{"compound": "freestanding (010)-oriented nonpolar Pbcn HfO2 thin film with a thickness of 6 cation layers", "system": "indices defined for lattice constants 4.9, 5.7, 5.2 Å, nothing adsorbed", "method": "r2SCAN+rVV10", "remark": "not checked against measurements; the k-mesh can miss a band edge", "average bulk-based EA of the two surfaces [eV]": 2.45}